First-principles data

Crystal  Case  Theory  Remark  E<sub>a</sub> (from the adsorbed state) [eV]  Transition-state energy relative to the separated reactants [eV]  Reverse activation energy relative to the adsorbed products [eV]
amorphous Si3N4 with 4.3 NH2 and 4.3 NH per nm²  etch step (*N)3Si(NH2) + HF(g) → (*N)3SiF + NH3(g) (HF replacing NH2, with a neighbouring group of the surface as the proton's relay), at the Si that starts bonded to N at 1.73, N at 1.73, N at 1.79 and N at 1.79 Å, whose 1.73 Å bond breaks, 1.16 nm² cell  r2SCAN+rVV10  this method missed its lab check on barriers; a higher saddle may lie on the way; its edge-sharing tetrahedra may be unusually reactive; one patch of a glass that a learned potential made; one site of one small amorphous model; the surface is metastable, as it has a lower form  1.20  0.18  1.59